Task: estimate the r2SCAN+rVV10 result for the (11-20) facet of rhombohedral GST-124 [R3m, #160].
Answer: surface energy 0.50 J/m2

Q: What does r²SCAN give for the (22-43) surface of C40 NbSi2 [P6222]?
A: The surface energy is 2.16 J/m2.

Q: What does r²SCAN give for the (331) facet of cubic Fe3Pd [Fm-3m, #225]?
A: The surface energy is 2.13 J/m2.

Q: What does r²SCAN give for the (011) facet of alpha-zinc molybdenum oxide?
A: The surface energy is 0.40 J/m2.